First-principles data

Crystal & Symmetry & Theory & Remark & Stiffness matrix element C13 [GPa] & Stiffness matrix element C33 [GPa] & Stiffness matrix element C44 [GPa] & Largest local magnetic moment (spin contribution) [μB] & Poisson's ratio (Voigt–Reuss–Hill average) & Longitudinal sound speed in the polycrystalline material [km/s] \\
\hline
CaFePdGe2 & I-4m2 & r²SCAN & not the ground state & 71.98 & 151.5 & 43.10 & 2.952 & 0.306 & 4.792 \\